Computed values

crystal & symmetry & case & theory & remark & result \\
\hline
o-hafnia & #29 & Mg–vacancy complex (Mg(Hf)–V(O)), charge +1, spin 1/2, on the O site with 3 Hf at a mean 2.10 Å, about C1 symmetry, nucleus: O with 4 Hf at 2.14 to 2.21 Å, 2.69 Å from the atom with the most spin & HSE06 hybrid DFT & this charge is never the stable one; the electron may be partly the host's own & ¹⁷O isotropic hyperfine coupling constant -4.43 MHz; electron–nuclear dipolar coupling constant T for ¹⁷O (A∥ = A_iso + 2T) -4.61 MHz; ¹⁷O CQ -1.76 MHz; EFG asymmetry parameter η 0.39; integrated spin magnetization in the atom's Voronoi volume 0.023 electrons; s contribution to the site's PAW-sphere spin magnetisation 0.001 electrons \\
alpha-Al2O3 & R-3c & interstitial Ta, charge -1, spin 1, about C1 symmetry, nucleus: O with 4 Al at 1.78 to 1.90 Å, part of the defect, 2.94 Å from the atom with the most spin & DD-PBE0 on HSE06 geometries & this charge is never the stable one; the ground state is unsure & ¹⁷O isotropic hyperfine coupling constant -11.5 MHz; electron–nuclear dipolar coupling constant T for ¹⁷O (A∥ = A_iso + 2T) -2.73 MHz; ¹⁷O CQ -2.12 MHz; integrated spin magnetization in the atom's Voronoi volume 0.047 electrons \\
monoclinic zirconium dioxide & - & Cr incorporated on the Zr sublattice, charge +1, spin 1/2, about C1 symmetry, nucleus: O with 1 Cr at 2.04 Å and 3 Zr at 2.19 to 2.34 Å, 2.04 Å from the atom with the most spin & HSE06 hybrid DFT & - & ¹⁷O isotropic hyperfine coupling constant 1.25 MHz; electron–nuclear dipolar coupling constant T for ¹⁷O (A∥ = A_iso + 2T) 4.20 MHz; ¹⁷O CQ -2.99 MHz; EFG asymmetry parameter η 0.27; integrated spin magnetization in the atom's Voronoi volume -0.004 electrons; integrated p spin density inside the atomic PAW sphere -0.009 electrons \\
β-Ga2O3 & C2/m & Si on Ga's site next to Zn on Ga's site, charge +1, spin 1/2, on the Ga site with 4 O at a mean 1.84 Å and the Ga site with 4 O at a mean 1.84 Å, about C1 symmetry, nucleus: O with 2 Ga at 1.91 to 2.03 Å and 1 Zn at 2.02 Å, with the most spin & PBEsol on HSE06 geometries & - & ¹⁷O isotropic hyperfine coupling constant -35.2 MHz; electron–nuclear dipolar coupling constant T for ¹⁷O (A∥ = A_iso + 2T) -80.4 MHz; ¹⁷O CQ -4.91 MHz; integrated spin magnetization in the atom's Voronoi volume 0.523 electrons \\
HfZrO4 & Pc & La on Zr's site next to interstitial H, polar orthorhombic phase, Hf and Zr in alternate (001) planes, charge -1, spin 1/2, about C1 symmetry, nucleus: O with 2 Hf at 2.13 to 2.19 Å and 2 Zr at 2.14 to 2.18 Å, 2.18 Å from the atom with the most spin & DD-PBE0 on HSE06 geometries & this charge is never the stable one & ¹⁷O isotropic hyperfine coupling constant -2.16 MHz; electron–nuclear dipolar coupling constant T for ¹⁷O (A∥ = A_iso + 2T) -6.42 MHz; ¹⁷O CQ -0.92 MHz; integrated spin magnetization in the atom's Voronoi volume 0.078 electrons \\